Computed values

Zr3NbMo2N6 in Cm, no. 8, biaxially strained by -1% in the (010) plane / DFT (r2SCAN) / average DOS within approximately ±0.4 eV of the Fermi level 0.222 states/eV per atom / ΔE vs. the undeformed cell 4.471 meV atom⁻¹ / average of the two in-plane principal stresses (tension taken as positive) -6.142 GPa